{"compound": "Ge dangling bond bonded to two Si atoms and one Ge atom near the interface between SiO2 and fully relaxed Si0.5Ge0.5(001)", "system": "0.5 Å into the Si0.5Ge0.5 from interface 2, total charge 0, reaction: Ge• + H2 → Ge-H + H", "method": "r2SCAN+rVV10 + transition-state theory with a kT/h prefactor", "remark": "one path at one site in one model; the released atom ends up bonded, not free; more than one step, with one saddle converged; the same calculation in HSE06 missed its lab check", "order of magnitude, log10(k/s⁻¹), of the forward rate with zero-point vibrational energy correction at 125 °C": -4.7, "order of magnitude, log10(k/s⁻¹), of the forward rate with zero-point vibrational energy correction at 400 °C": 2.8}
{"compound": "amorphous InGaZnO4 (cooled at 3 K/ps)", "system": "In atom (bonded to 6 O; 2.77 Å from the defect) at interstitial H (charge +1; as a hydroxyl; nearest metals Ga at 2.3 Å, Ga at 2.7 Å, In at 2.8 Å, Zn at 2.9 Å and In at 3.0 Å)", "method": "LAK on r2SCAN geometries", "remark": "such values missed their lab check, which had only other elements; a learned potential made the glass; includes a lasting rearrangement of the glass", "nuclear quadrupole interaction constant C_Q(¹¹⁵In) [MHz]": -191}
{"compound": "the gas-phase dissociation IrHCl3 → IrHCl2 + Cl", "method": "r2SCAN-D4//ωB97X-D3(BJ)", "remark": "not checked against measurements", "0 K bond dissociation energy [eV]": 2.56}
{"compound": "gas-phase dissociative electron attachment e⁻ + Al(EtCp)Me2 → Al(EtCp)Me⁻ (rearranged) + CH3", "method": "ωB97M-V//ωB97X-D3(BJ)", "remark": "not checked against measurements", "0 K thermochemical threshold energy [eV]": 2.29}
{"compound": "α-quartz SiO2", "space_group": "P3221", "system": "Al on Si's site next to N on O's site, charge 0, spin 1, about C1 symmetry, nucleus: Al with 3 O at 1.69 to 1.70 Å and 1 N at 1.93 Å, part of the defect, 1.93 Å from the atom with the most spin", "method": "hybrid DFT (HSE06)", "quadrupole coupling constant CQ(²⁷Al) [MHz]": 16.5, "ηQ": 0.20, "∫(ρ↑ − ρ↓) dV over the atom's Voronoi cell [electrons]": -0.003, "s contribution to the site's PAW-sphere spin magnetisation [electrons]": -0.004, "integrated p spin density inside the atomic PAW sphere [electrons]": -0.007}
{"compound": "non-crystalline In–Ga–Zn oxide with [In]:[Ga]:[Zn] = 2:3:1", "system": "O atom (bonded to 1 In, 1 Ga and 1 Zn; to 1 In, 1 Ga and 2 Zn without the defect; 2.38 Å from the defect) at interstitial H (charge -1; as H on metal; nearest metals Ga at 1.5 Å, Ga at 1.9 Å, Ga at 3.1 Å, Ga at 3.6 Å and In at 3.8 Å)", "method": "LAK on r2SCAN geometries", "remark": "such values missed their lab check; a learned potential made the glass; usually not the lowest form at this charge; includes a lasting rearrangement of the glass", "electric quadrupole coupling constant C_Q of the O-17 nucleus [MHz]": 5.84}
{"compound": "gas-phase dissociative electron attachment e⁻ + 4-MeC6H4NH2 → C7H8N (SMILES Cc1ccc([NH])cc1) + H⁻", "system": "parent molecule: 4-methylaniline", "method": "B2GP-PLYP-D3(BJ)//ωB97X-D3(BJ)", "remark": "not checked against measurements; spin-contaminated", "0 K thermochemical threshold energy [eV]": 3.42}
{"compound": "c-Si", "system": "substitutional boron dopant (BSi)", "method": "hybrid DFT (HSE06)", "remark": "not checked against measurements", "highest stable charge state [e]": 0.00, "q_min (lowest stable charge state) [e]": -1}
{"compound": "bare Mo(100) following chlorine adsorption, 2.5 × 10¹⁴ cm⁻² Cl added", "system": "reaction 1/2 Cl2(g) → Cl(surface), 0.79 nm² slab cell", "method": "rev-vdW-DF2//r2SCAN+rVV10", "remark": "r2SCAN+rVV10 missed its lab check; r2SCAN+rVV10's magnetism here may be an artefact", "coverage-averaged reaction energy, 0 → this coverage [eV]": -3.19, "mean reaction energy between 1.3 nm⁻² and this coverage [eV]": -3.22}
{"compound": "single gas-phase pair of neutral H and C atoms", "system": "zero of energy at infinitely separated atoms, lowest electronic state obtained", "method": "scalar-relativistic LDA", "remark": "not checked against measurements", "interatomic potential at 0.05 Å [eV]": 1334.6, "interatomic potential at 0.07 Å [eV]": 868.0, "interatomic potential at 0.1 Å [eV]": 535.6, "interatomic potential at 0.125 Å [eV]": 390.1, "interatomic potential at 0.15 Å [eV]": 298.1, "interatomic potential at 0.2 Å [eV]": 189.8}
{"compound": "reaction Ir(CH2CHCH2)3(g) + AlCl3(g) + 3 H2(g) → IrAl(s) + 9/2 C2H4(g) + 3 HCl(g)", "method": "r2SCAN+rVV10//rev-vdW-DF2", "remark": "this method missed its lab check, putting depositions too far uphill", "reaction energy (electronic) [eV]": 1.03, "reaction free energy at 200 °C with each gas at 1 bar [eV]": -1.03, "reaction free energy at 300 °C with each gas at 1 bar [eV]": -1.48, "reaction free energy at 400 °C with each gas at 1 bar [eV]": -1.91}
{"compound": "gaseous TaClBr2", "system": "name: dibromochlorotantalum", "method": "ωB97M-V without VV10//ωB97X-D3(BJ)", "remark": "not checked against measurements; a ground state's spin is unsure", "mean static electronic polarizability ⟨α⟩ [Å³]": 15.6}
{"compound": "the CsCl-type NiAl(110) / one sheet of 2H-TaS2 / CsCl-type NiAl(110) junction", "system": "listed from the bottom up, matched at 4:5:4 surface cells, strained by up to 1.4%, each crystal's close-packed rows turned from the last one's by 25° then 25°, taking the sheet's zigzag rows", "method": "rev-vdW-DF2", "remark": "the same calculation in r2SCAN missed its lab check; an idealized interface", "work of adhesion (between the 2H-TaS2 and the upper NiAl) [J/m²]": 1.23}
{"compound": "aqueous-phase [IrCl3(H2O)3]", "system": "octahedral structure, 2S + 1 = 1", "method": "B3LYP-D4/C-PCM with no outer waters", "largest harmonic wavenumber [cm⁻¹]": 3767}
{"compound": "amorphous In-Ga-O with In:Ga = 3:1", "system": "In atom (neighbours O at 2.01, 2.07, 2.09 and 2.10 Å; nearest metal Ga at 3.23 Å; 4.42 Å from the defect) at an O vacancy (charge +1; the missing O was bonded to 3 In and 1 Ga; nearest metals Ga at 1.7 Å, In at 1.9 Å, In at 2.4 Å, In at 3.2 Å and Ga at 3.4 Å)", "method": "LAK on r2SCAN geometries", "remark": "a learned potential made the glass; it may ionize in a larger cell; this form is never the stable one in HSE06", "atomic s spin population ρs in the PAW sphere [electrons]": 0.006, "p component of the local spin magnetization in the PAW sphere [electrons]": 0.004, "atomic d spin population ρd within the PAW radius [electrons]": 0.001}
{"compound": "an O vacancy near the interface of amorphous HfO2 on amorphous InGaZn4O7", "system": "1.8 Å into the amorphous HfO2 from interface 1, at a site bonded to 3 Hf", "method": "DFT (r2SCAN)", "remark": "one site in one model; shallow levels aren't counted; the defect moves or rebonds away from this site; a lower structure may be missing", "q for E_VBM ≤ EF ≤ E_CBM in a-InGaZn4O7 [e]": 2}
{"compound": "single Cu_Si defect 4.6 Å beneath the Si-terminated NiSi2(111) surface", "method": "rev-vdW-DF2", "remark": "this method missed its lab check on pure metals", "Cu_Si defect formation energy with chemical potentials from solid Cu and solid Si [eV]": -0.24}
{"compound": "zinc-blende AlSb", "system": "yttrium-on-aluminum substitution (YAl)", "method": "hybrid DFT (HSE06)", "remark": "this charge state isn't settled", "nearest-neighbour Y–Sb distance, charge state +1 [angstrom]": 2.93, "Y displacement from the ideal lattice site, charge state +1 [angstrom]": 0.79, "nearest-neighbour Y–Sb distance, charge state 0 [angstrom]": 2.90, "Y displacement from the ideal lattice site, charge state 0 [angstrom]": 1.95}
{"compound": "bare Cu(111) surface", "system": "N atom (bonded to N and C, and to Cu of the surface) of intact adsorbed benzotriazole, adsorbed at an areal density of 1.14/nm²", "method": "r2SCAN ΔSCF on r2SCAN+rVV10 geometries", "remark": "not checked against measurements", "core-level N 1s binding-energy shift (relative to N bonded to N and C in gaseous benzotriazole, after adding the adsorbate-free surface's work function) [eV]": -0.90, "initial-state part of the N 1s shift (relative to N bonded to N and C in gaseous benzotriazole, after adding the adsorbate-free surface's work function) [eV]": 2.56, "final-state (screening) part of the N 1s shift (relative to N bonded to N and C in gaseous benzotriazole, after adding the adsorbate-free surface's work function) [eV]": -3.46}
{"compound": "Al3 Ti1", "space_group": "I4/mmm, tetragonal", "system": "interstitial nitrogen (N_i), D0_22 structure", "method": "r2SCAN + defect scattering theory", "remark": "not checked against measurements", "Δρ0,avg/c in the dilute limit [μΩ cm per at.%]": 8.71, "a-axis residual resistivity per atomic percent in the dilute limit [μΩ cm per at.%]": 7.85, "dilute-limit defect resistivity per at.% for current along c [μΩ cm per at.%]": 10.4}
{"compound": "N in place of one Si atom 0.3 Å below the Si-terminated C49-TiSi2(021) surface", "system": "axes a < c < b, N relaxes off the site", "method": "RPBE on rescaled rev-vdW-DF2 geometries", "remark": "the same calculation in rev-vdW-DF2 missed its lab check on pure metals; the real surface would probably be partly covered by its own adatoms", "substitution energy of N for Si (N referenced to gas-phase NH3 minus 3/2 H2, Si to solid Si) [eV]": 0.72, "segregation energy E_seg with respect to the same type of site at a depth of 5.1 Å (negative if this site is favoured) [eV]": -2.43}
{"compound": "gas-phase reaction Zn(dmap)2 + H2O → Zn(OH)(dmap) + Hdmap", "system": "dmap: 1-dimethylamino-2-propoxo", "method": "r2SCAN-D4//PBE0-D3(BJ)", "remark": "not checked against measurements", "enthalpy of reaction at 298 K [kJ/mol]": 48.5}
{"compound": "Al in place of Hf paired with a vacancy of O at the 180° domain wall on (010) in polar orthorhombic (Pca21) HfO2", "system": "with the tetragonal pattern reversed and the polar layers in register, which is locally Pbca, charge +1, defect at (0, 0, 0) and (-0.25, -0.25, -0.25) of the non-polar parent's cell, 3-fold O site, one defect per 53 Å² of wall", "method": "r2SCAN on r2SCAN+rVV10 geometries", "remark": "not checked against measurements; the defect partly reverses its neighbours; the defect changes its form as the wall passes; a layer can be half reversed, so the wall's places are only nominal; uncorrected for its images' field, which can attract the wall", "energy of attraction between the defect and the domain wall (negative if they repel) [eV]": -0.069}
{"compound": "the reaction Rh(acac)(CO)2(g) + 21/2 O3(g) → Rh(s) + 4 CO2(g) + 3 CO(g) + 21/2 O2(g) + 7/2 H2O(g)", "system": "acac: acetylacetonate", "method": "ωB97M(2) with measured sublimation enthalpies", "remark": "the same calculation in ωB97M-V missed its lab check", "ΔH_298K for the reaction [eV]": -40.64}
{"compound": "HfO2/SiO2 on Si(110)", "system": "Si dangling bond (backed by three Si, a centre of the Pb family) near the interface, 0.7 Å into the Si from interface 1, the upper (110) face of Si against SiO2, total charge 0, reaction: Si• + H2 → Si-H + H", "method": "RPBE", "remark": "one path at one site in one model; the end was held apart, and is no minimum; the same calculation in HSE06 missed its lab check", "EFS − E(DB⁰) − E(H2, gas) [eV]": 1.59}
{"compound": "β-Si3N4(0001) surface with OH and NH densities of 6.0 and 6.0 nm⁻², respectively", "system": "reaction Ru(cymene)(chd) → Ru(cymene)* + chd (Ru(cymene)(chd) = (1,3-cyclohexadiene)(p-cymene)ruthenium), in-plane cell area 1.50 nm²", "method": "optB88-vdW//r2SCAN+rVV10", "remark": "not checked against measurements; the slab has a lower form", "E(separated products) − E(separated reactants) [eV]": 2.35}
{"compound": "pristine W(110)", "system": "one impact of a neutral 25 eV Ar atom, incident along the normal, on a line that passes 0.87 Å from W at the top and 0.84 Å from W 2.1 Å below the top, slab at 0 K, at the moment of the greatest force on the projectile", "method": "RPBE on r2SCAN geometries", "remark": "not checked against measurements; one trajectory, not a mean", "potential energy relative to the slab at rest and the projectile at infinity [eV]": 17.31}
{"compound": "polar orthorhombic (Pca21) HfO2 with Y on 12.5% of the cation sites, Si on 6.25% of the cation sites and compensating vacancies on 3.12% of the O sites", "system": "stress-free, one quasi-random Hf26Y4Si2O62 cell, single domain, axis 1 the long one and 3 along the polarization as counted from fluorite", "method": "hybrid DFT (HSE06)", "remark": "not checked against measurements; the polar phase is strongly distorted", "piezoelectric stress constant e31 [C m⁻²]": -2.14, "piezoelectric stress constant e32 [C m⁻²]": -2.07, "piezoelectric stress constant e15 [C m⁻²]": -0.08, "piezoelectric stress constant e24 [C m⁻²]": 0.81}
{"compound": "TiO2:Dy,F (α-PbO2 structure, 1 Dy_Ti and 1 F_O per cell of 8 f.u.)", "system": "energetically preferred among sampled configurations, mechanically free", "method": "DFT (LDA)", "remark": "the same calculation in r2SCAN+rVV10 missed its lab check; the α-PbO2-type cell is partly reconstructed; these methods wrongly put other TiO2 phases below rutile; the α-PbO2-type cell's phonons weren't tested", "total-energy difference (this phase minus rutile) [meV per formula unit]": -53.0}
{"compound": "gas-phase dissociative ionization e⁻ + n-C3F7OCH3 → C2F5⁺ + CH3OCF2 + 2 e⁻", "system": "parent molecule: heptafluoropropyl methyl ether", "method": "r2SCAN-D4//ωB97X-D3(BJ)", "0 K thermochemical threshold energy [eV]": 12.88}
{"compound": "dissociative attachment process e + PH2(NH2) → H + PH(NH2)⁻ in the gas phase", "method": "PBE0-D3(BJ)//ωB97X-D3(BJ)", "remark": "not checked against measurements", "0 K thermochemical threshold energy [eV]": 2.59}
{"compound": "c-In2O3", "system": "sodium-on-indium substitution (NaIn), charge -1, spin 1/2, on the In site with 6 O at a mean 2.18 Å, about C1 symmetry, nucleus: In with 6 O at 2.13 to 2.25 Å, 2.22 Å from the atom with the most spin", "method": "DD-PBE0 on HSE06 geometries", "remark": "this charge is never the stable one; the isotropic part lacks core polarization", "isotropic part of the ¹¹⁵In hyperfine interaction [MHz]": -70.7, "anisotropic ¹¹⁵In hyperfine interaction constant b (A∥ = a + 2b) [MHz]": -2.47}